DFT results

| Crystal | Symmetry | Method | Volume [Å³/atom] |
|---|---|---|---|
| PbSiP2 | R3m, No. 160 | PBE+D3(BJ) | 25 |